Compound	Symmetry	System	Functional	Remark	Result
In5AlP2As4	#6	neutral Al antisite on the In site (AlIn) (site 3 of 5), 24-atom cell, from the pure elements	PET-OMAD-S+D3(BJ) (machine-learned potential)	-	formation energy E_f -0.51 eV
Pb3SSeTe (11-20) surface	#156	6.4 Å film	LDA	-	electron affinity χ 4.30 eV
Si5C	#119	-	PBEsol	-	a 3.566 Å; c 15.39 Å
PtNiGeSi (010) surface	#11	3.6 Å film	PBEsol	doubtful: it includes the strain energy of another functional's geometry	surface energy per unit area 1.25 J/m^2
Al3Ga3As2Sb4	#21	-	LDA	-	enthalpy of formation -0.20 eV/atom
In3PSb2	#156	Hg substituting for In (HgIn) (next to 4 Sb), 1 in 12	optB88-vdW	-	electronic density of states near the Fermi level (within about 0.4 eV) 0.146 states/eV per atom
LiSbF2Br2 (100) surface	#31	5.9 Å film	PBE0@PBE	-	calculated band-gap energy 3.99 eV
FeNiB2	#38	-	PBE	-	electronic density of states near the Fermi level (within about 0.2 eV) 0.391 states/eV per atom; mean magnitude of the group velocity on the Fermi surface 3.453 10⁵ m/s; spin polarization ratio near the Fermi energy 10.01 %; largest atomic spin magnetic moment 1.196 μB
W2SSe2Te	#8	2D sheet, 1 layer	LDA	-	electron effective mass m* 0.45 m0
TiMo3Al2C2	#156	B substituting for C (BC) (next to 3 Mo and 3 Ti), 1 in 8	PBE	doubtful: it includes the strain energy of another functional's geometry	substitution energy E_sub 0.46 eV
Ba4Zn2BiSb3	Cm	-	PBE	-	enthalpy of formation -0.84 eV/atom
Rb2LiAu3	P-3m1	-	HSEsol	-	calculated band-gap energy 0.32 eV
In2TeSe	#156	-	rev-vdW-DF2	-	mean atomic volume 32.9 Å3/atom
Mg2AsI (11-20) surface	#160	11.0 Å film	PBE+D3(BJ)	doubtful: it includes the strain energy of another functional's geometry	surface energy per unit area 0.46 J/m^2
Y3Si2F	#115	neutral Si vacancy defect (VSi), 24-atom cell	PBEsol	-	average nearest-neighbor outward relaxation at the defect site -0.117 Å; maximum atomic displacement in the host lattice 0.838 Å
Hg3SnS4	#65	-	AM05	-	electronic density of states near the Fermi level (within about 0.4 eV) 0.231 states/eV per atom